According to r²SCAN+rVV10, a free-standing (110) film of 5 cation layers cut from zinc blende (F-43m) AlN (indexed on a 4.4 × 4.4 × 4.4 Å cell, bare) (remark: not checked against measurements) has a surface stress along the cell's 3.08 Å edge (positive if tensile) of -1.89 N/m, a surface stress perpendicular to the cell's 3.08 Å edge (positive if tensile) of 0.15 N/m and a magnitude of the shear surface stress along the cell's 3.08 Å edge of 0.01 N/m.